Calculated properties

| Formula | Space group | Case | Method | Remark | Result |
|---|---|---|---|---|---|
| FeNi3B2 | Fmm2 | +2% uniaxial strain along [010] | PBEsol | not the ground state | d_max from B to its first coordination shell 2.155 Å; mean transverse normal strain -0.547 % |
| monoclinic MnFe2CoB2 | Cm, #8 | +0.8% biaxial strain parallel to (001) | PBE | - | d_max from B to its first coordination shell 2.166 Å; perpendicular strain ε_⊥ along the (001) normal -0.529 % |
| orthorhombic Ba3B2As4 | P2_12_12_1, #19 | under an applied pressure of 2 GPa | PBEsol | - | d_max from B to its first coordination shell 1.873 Å; relative volume variation -6.216 % |
| orthorhombic CoNi3B2 | Fmm2, #42 | -0.75% biaxial strain parallel to (001) | PBE | - | d_max from B to its first coordination shell 2.145 Å; perpendicular strain ε_⊥ along the (001) normal 0.591 % |
| Cr3AlB4 | Pmmm | +3% uniaxial strain along [010] | PBEsol | - | d_max from B to its first coordination shell 1.757 Å; mean transverse normal strain -0.634 % |
| FeCo2NiB2 | Cm | -2% biaxial strain in the (010) plane | PBEsol | - | d_max from B to its first coordination shell 2.160 Å; perpendicular strain ε_⊥ along the (010) normal 2.222 % |
| orthorhombic Pd2NiB3 | Cmcm, #63 | +2% [010] uniaxial strain | PBEsol | - | d_max from B to its first coordination shell 1.817 Å; mean transverse normal strain -0.771 % |
| FeCoB2 | Pmn21 | +1.5% biaxial strain in the (001) plane | PBE | - | d_max from B to its first coordination shell 1.823 Å; perpendicular strain ε_⊥ along the (001) normal -1.159 % |
| VMnAl2B2 | Amm2 | +1% biaxial strain in the (001) plane | PBEsol | - | d_max from B to its first coordination shell 1.732 Å; perpendicular strain ε_⊥ along the (001) normal -0.907 % |
| YB3O6 | Ibam | -1.2% biaxial strain in the (100) plane | r2SCAN | - | d_max from B to its first coordination shell 1.458 Å; perpendicular strain ε_⊥ along the (100) normal 0.832 % |
| orthorhombic AlB2P3 | Cmcm, #63 | - | rev-vdW-DF2 | - | d_max from B to its first coordination shell 1.914 Å |
| GaB5N3Sb3 | C2 | at 6 GPa | PBE+D3(BJ) | - | d_max from B to its first coordination shell 1.565 Å; relative volume variation -18.00 % |
| orthorhombic Ba3B2N4 | P2_12_12_1, #19 | +0.8% biaxial strain parallel to (001) | PBEsol | - | d_max from B to its first coordination shell 1.355 Å; perpendicular strain ε_⊥ along the (001) normal -0.813 % |
| monoclinic Al3B5N8 | Cm, #8 | +2% [100] uniaxial strain | r2SCAN | - | d_max from B to its first coordination shell 1.765 Å; mean transverse normal strain -0.389 % |
| monoclinic AlBN2 | Pm, #6 | +1.2% biaxial strain parallel to (001) | rev-vdW-DF2 | - | d_max from B to its first coordination shell 1.376 Å; perpendicular strain ε_⊥ along the (001) normal -0.647 % |
| B5N2As3 | Imm2 | at 12 GPa | PBE | - | d_max from B to its first coordination shell 1.728 Å; relative volume variation -5.802 % |